Compound; Case; Method; Remark; Decimal log of the backward reaction rate in 1/s at 125 °C; Decimal log of the backward reaction rate in 1/s at 400 °C
Si₂O≡Si• defect at the SiO₂/Si₀.₇₅Ge₀.₂₅(001) interface, Si₀.₇₅Ge₀.₂₅ pseudomorphic to Si; 0.7 Å into the Si0.75Ge0.25 from interface 2, total charge +1, reaction: Si-F → bare Si + F in a nearby bond; HISS + transition-state theory with a kT/h prefactor; "one path at one site in one model; more than one step, with one saddle converged; not checked against measurements"; -6.1; 1.9